DFT results

Task: estimate the r²SCAN result for KTi6O12 (space group C2/m).
Answer: shear modulus G 62 GPa and elastic modulus 164 GPa

Task: estimate the r²SCAN result for NiZnAs (space group Pnma).
Answer: shear modulus G 34 GPa and elastic modulus 93 GPa